DFT results

With rMS-RPBEl, we obtain for the Zr$_2$BiO$_2$(101) surface (I4/mmm, #139) (10.6 Å thick film) (remark: doubtful: it includes the strain energy of another functional's geometry) a surface energy per unit area of 1.11 J/m^2.